First-principles data

- BaSr2AlO4F [I4/mcm, No. 140], La atom occupying a Sr lattice site (La_Sr): r²SCAN with HSE06 band edges (remark: further charges may be stable) unpaired electron number in the q = +1 state 0.00, unpaired electron number in the q = 0 state 1